First-principles data

crystal	space group	case	theory	plasma frequency ωp of the free electrons [eV]
CaMg2Ag	Pnma	-	r2SCAN, from the optical spectrum	3.43
Cs2PtAu	P-3m1	-	r2SCAN+rVV10, from the optical spectrum	3.59
CaLuPd2	Fm-3m	wavelength: 633, thickness: 10	PBEsol, from the optical spectrum	6.15
argentic oxide	C2/c	-	r2SCAN+rVV10, from the optical spectrum	3.52
B2 nickel beryllide	-	wavelength: 555, thickness: 10	PBEsol, from the optical spectrum	6.57
zirconium silicon selenide	P4/nmm	-	r2SCAN+rVV10, from the optical spectrum	2.07
Pd5AgP	P4/mmm	-	r2SCAN, from the optical spectrum	5.05
RbYI3	P6_3/m	-	r2SCAN+rVV10, from the optical spectrum	2.01